First-principles data

Mg₂Sn₅S₅Se₂ (R3m) was studied in OFR2, where its density of electronic states g(E) within roughly 0.4 eV on either side of the Fermi level equals 0.062 states/eV per atom.
Ni₃PdPt₄Bi₈ (P3̄m1) was studied in r²SCAN, where its density of electronic states g(E) within roughly 0.4 eV on either side of the Fermi level equals 0.527 states/eV per atom.
Within GGA-PBEsol, FeCo3Pd4Ni6 (Pm) is found to have a density of electronic states g(E) within roughly 0.4 eV on either side of the Fermi level of 1.261 states/eV per atom, a spin polarisation in the vicinity of the Fermi level of -64.50 % and a max. atomic spin moment ms of 2.832 μB.
Within r²SCAN, Pb3FeNb2O9 (P-3m1) (on the lattice of Ba3FeNb2O9) (remark: doubtful) is found to have a density of electronic states g(E) within roughly 0.4 eV on either side of the Fermi level of 0.150 states/eV per atom.
Within MS-B86bl, CoRh₃Cu₄Al₈ (Imm2) is found to have a density of electronic states g(E) within roughly 0.4 eV on either side of the Fermi level of 0.125 states/eV per atom.
Within DFT-LDA, VW₃O₈ (Pmmm) is found to have a density of electronic states g(E) within roughly 0.4 eV on either side of the Fermi level of 0.417 states/eV per atom.
Within GGA-PBEsol, Cu₉InSn₂ (P4/mmm) is found to have a density of electronic states g(E) within roughly 0.4 eV on either side of the Fermi level of 0.291 states/eV per atom.
Within r2SCAN-L, Cr₂ZrTiN₄ (C2/m) (collinear up-up-down state) is found to have a density of electronic states g(E) within roughly 0.4 eV on either side of the Fermi level of 0.487 states/eV per atom, a spin polarisation in the vicinity of the Fermi level of -9.71 %, a max. atomic spin moment ms of 2.414 μB and a ΔE relative to the FM-initialised state of 206.2 meV per Cr atom.
Within r2SCAN+rVV10, IrCo2 (P-3m1) (+2.4% biaxial strain in the (0001) plane) is found to have a density of electronic states g(E) within roughly 0.4 eV on either side of the Fermi level of 1.170 states/eV per atom and a max. atomic spin moment ms of 1.955 μB.
ZrCoSi (Pnma) (+3% biaxial strain in (100), no Poisson relaxation) was studied in HISS, where its density of electronic states g(E) within roughly 0.4 eV on either side of the Fermi level equals 0.429 states/eV per atom, its strain energy Es equals 34.11 meV atom⁻¹ and its average in-plane stress (σxx + σyy)/2 (tensile > 0) equals 11.83 GPa.
PbSi5Ge6 (P3m1) (at 1.5 GPa) was studied in MS2, where its density of electronic states g(E) within roughly 0.4 eV on either side of the Fermi level equals 0.141 states/eV per atom.
MnCo₂Ni₉ (P4/mmm) (at p = 4 GPa) was studied in r2SCAN+rVV10 (remark: doubtful), where its density of electronic states g(E) within roughly 0.4 eV on either side of the Fermi level equals 1.003 states/eV per atom.
triclinic copper(II) tungstate (at p = 6 GPa) was studied in vdW-DF3-opt2, where its density of electronic states g(E) within roughly 0.4 eV on either side of the Fermi level equals 0.565 states/eV per atom.
Within GGA-PBEsol, Nb₃GeO₆ (P6₃22) is found to have a density of electronic states g(E) within roughly 0.4 eV on either side of the Fermi level of 0.430 states/eV per atom.
Within HSE, NbWSe5 (P21/m) (+2.4% biaxial strain in the (100) plane) is found to have a density of electronic states g(E) within roughly 0.4 eV on either side of the Fermi level of 0.127 states/eV per atom.
Ba₂RuNbO₆ (I4/mmm) was studied in r²SCAN, where its density of electronic states g(E) within roughly 0.4 eV on either side of the Fermi level equals 0.275 states/eV per atom, its spin polarisation in the vicinity of the Fermi level equals -85.59 % and its max. atomic spin moment ms equals 0.791 μB.